Simulation summary

Compound; Symmetry; Method; Energy separation between the two highest valence bands [eV]
P4S10; P-1; r²SCAN+rVV10; 0.01
rhombohedral CdGa2I6; R3, no. 146; r²SCAN+rVV10; 0.64
monoclinic RbPbNbO4; P2_1/m, no. 11; r²SCAN; 0.01
YAgSn2Se4; P2/m; r²SCAN+rVV10; 0.98
tetragonal Tl10Hg3Cl16; I4/m, no. 87; r²SCAN+rVV10; 0.00
monoclinic ZnGa2Br8; C2/m, no. 12; r²SCAN+rVV10; 0.00
orthorhombic Rb2KNaH4; Cmcm, no. 63; r²SCAN; 0.00
monoclinic ErCuW2O8; P2/c, no. 13; r²SCAN; 0.17
ZrTi2O6; Cm; r²SCAN; 0.14
orthorhombic indium niobate; Cmcm, no. 63; r²SCAN; 0.25
triclinic SrB4O6F2; P-1, no. 2; r²SCAN; 0.00
Y2BiF11; Ibam; r²SCAN; 0.00